r2SCAN shifted to the HSE06 gap predicts that Na$_2$In$_2$IrO$_6$ (space group C2/m) has a refractive index n$_b$ at 589 nm of 3.05, a refractive index along the a axis at 589 nm of 0.27 and a refractive index n for 589 nm light polarised normal to (001) of 1.85.
r2SCAN+U shifted to the HSE06 gap predicts that CoMnCr$_2$O$_6$ (space group R3) has a n$_{⊥c}$ (λ = 589 nm) of 2.74 and a n (E ∥ c, λ = 589 nm) of 2.76.
r2SCAN shifted to the HSE06 gap predicts that Ba$_4$Sb$_2$O$_9$ (space group P6$_3$/m) has a n$_{⊥c}$ (λ = 589 nm) of 1.88 and a n (E ∥ c, λ = 589 nm) of 1.86.
r2SCAN+rVV10 shifted to the HSE06 gap predicts that C$_{10}$H$_{14}$F$_6$N$_2$O$_4$V$_2$ (space group P$\bar{1}$) has a refractive index at 589 nm in a direction 47° from the a axis of 1.56, a principal refractive index at 589 nm (37° from b) of 1.76 and a refractive index at 589 nm at 20° to the c axis of 1.88.